Computed values

| formula | case | theory | remark | effective coordination number of B | average first-shell bond length of B [angstrom] | effective coordination number of Hf | average first-shell bond length of Hf [angstrom] | effective coordination number of Zr | average first-shell bond length of Zr [angstrom] |
|---|---|---|---|---|---|---|---|---|---|
| t-phase Hf0.5Zr0.5O2 (P42/nmc) with 6.25% B (cation-site basis) and 1.56% compensating O vacancies (O-site basis) | fully relaxed, single Hf15Zr15B2O63 SQS | r2SCAN+rVV10 | the tetragonal cell is distorted, and is tetragonal only on average | 3.0 | 1.395 | 6.6 | 2.133 | 6.5 | 2.134 |